DFT results

BEEF-vdW run on GaSBr (space group C2/m, #12) (remark: doubtful) finished: directional harmonic mean hole mass ⟨1/m_h*⟩⁻¹ = 1.188 m_e
r2SCAN meta-GGA run on YGa2AlAs4 (space group I-42m, #121) (remark: doubtful) finished: directional harmonic mean hole mass ⟨1/m_h*⟩⁻¹ = 1.807 m_e
N12-SX run on KLiCdTe2 (space group I-4m2, #119) (remark: doubtful) finished: directional harmonic mean hole mass ⟨1/m_h*⟩⁻¹ = 0.475 m_e
r2SCAN meta-GGA run on CdScAlSe3Te (space group P1, #1) finished: directional harmonic mean hole mass ⟨1/m_h*⟩⁻¹ = 1.347 m_e
rVV10 run on Mg3ZnCd2Cl6 (space group C2/m, #12) finished: directional harmonic mean hole mass ⟨1/m_h*⟩⁻¹ = 0.315 m_e
r²SCAN+D3(BJ) run on La4C4S3O (space group Cm, #8) finished: directional harmonic mean hole mass ⟨1/m_h*⟩⁻¹ = 2.510 m_e
GGA-PBEsol run on Zr2Pt2GeSi (space group R3m, #160) finished: directional harmonic mean hole mass ⟨1/m_h*⟩⁻¹ = 0.442 m_e, shear modulus (VRH average) = 66.43 GPa, isotropic Young's modulus in the Voigt–Reuss–Hill (VRH) scheme = 175.6 GPa, c11 = 260.0 GPa, c12 = 121.0 GPa
r2SCAN meta-GGA run on TlRbBi2S4 (space group C2) finished: directional harmonic mean hole mass ⟨1/m_h*⟩⁻¹ = 0.585 m_e
HLE17 run on MgPb3SeSTe2 (space group Pm, #6) finished: directional harmonic mean hole mass ⟨1/m_h*⟩⁻¹ = 0.745 m_e
v2-sregTM run on NaIn3P2S2 (space group P-4m2, #115) finished: directional harmonic mean hole mass ⟨1/m_h*⟩⁻¹ = 0.392 m_e
HLE16 run on SrAg2Se2 (space group P-3m1, #164) finished: directional harmonic mean hole mass ⟨1/m_h*⟩⁻¹ = 0.571 m_e
r²SCAN+D3(BJ)-ATM run on BaSr2Al2MoO9 (space group P-3m1) (remark: doubtful) finished: directional harmonic mean hole mass ⟨1/m_h*⟩⁻¹ = 1.229 m_e
HSE06 hybrid DFT run on MgY2O4 (space group Imma, #74) (remark: doubtful) finished: directional harmonic mean hole mass ⟨1/m_h*⟩⁻¹ = 1.717 m_e
DFT-LDA run on Cs3Rb5Te4 (space group Pm, #6) finished: directional harmonic mean hole mass ⟨1/m_h*⟩⁻¹ = 1.038 m_e, enthalpy of mixing ΔH_mix from the Pnma end members Cs2Te and Rb2Te = 13.05 meV/atom
r2SCAN meta-GGA run on RbLiI2 (space group Immm, #71) (remark: doubtful) finished: directional harmonic mean hole mass ⟨1/m_h*⟩⁻¹ = 0.967 m_e
r2SCAN meta-GGA run on LiMgSeCl (space group R3m) (remark: doubtful) finished: directional harmonic mean hole mass ⟨1/m_h*⟩⁻¹ = 0.672 m_e